Calculated properties

| Formula | Symmetry | Case | Functional | Remark | Result |
|---|---|---|---|---|---|
| W2SSe3 | P3m1 | -2.4% biaxial strain in the (0001) plane | GFN1-xTB (tight binding) | doubtful: it relaxed to a cell whose proportions differ from the given one's by over 8% | direction-averaged hole mass mh (harmonic mean) 1.077 mₑ; strain energy per atom 14.68 meV atom⁻¹; avg. in-plane stress (+ = tension) -5.583 GPa |
| ordered AlP0.5Sb0.5 | #156 | [11-20] axis strained by -1.5%, remaining dimensions unchanged | DFT (r2SCAN) | - | direction-averaged hole mass mh (harmonic mean) 0.284 mₑ; strain energy per atom 2.207 meV atom⁻¹; uniaxial stress σ (positive in tension) -1.934 GPa |
| LuTaO4 | P-4m2 | - | DFT (r2SCAN) | - | direction-averaged hole mass mh (harmonic mean) 1.447 mₑ |
| Pb2TiHfO6 | P4/mmm | - | DFT (PBE) | - | direction-averaged hole mass mh (harmonic mean) 0.467 mₑ; Hill-averaged shear modulus GH 87.04 GPa; Young's modulus E in the Hill approximation 222.4 GPa; elastic constant C11 283.9 GPa; elastic constant C12 118.6 GPa |
| rubidium tin bromide | #221 | ε_biax = +1% in the (111) plane | DFT (PBEsol) | doubtful: the gap is so narrow that the bands may be inverted | direction-averaged hole mass mh (harmonic mean) 0.027 mₑ |
| zirconium disulfide | #14 | (010)-plane biaxial strain: +1.6%, cell clamped out of plane | DFT (PBEsol) | - | direction-averaged hole mass mh (harmonic mean) 0.474 mₑ; strain energy per atom 3.703 meV atom⁻¹; avg. in-plane stress (+ = tension) 2.224 GPa |
| ordered Sn0.25Si0.75O2 | #115 | - | DFT (PBEsol) | doubtful | direction-averaged hole mass mh (harmonic mean) 2.264 mₑ |
| Na3H6TaO7 | #146 | - | DFT (PBE) | doubtful | direction-averaged hole mass mh (harmonic mean) 4.870 mₑ |